At the r2SCAN+U level, a (10-1)-oriented CmTi2O6 surface (space group C2/m, #12) (on: anion) shows an adsorption energy of H on an anion of -2.02 eV. At the r2SCAN+U level, the (201) surface of AlTi3O8 (space group Pmmn) (on: anion) shows an adsorption energy of H on an anion of -2.85 eV.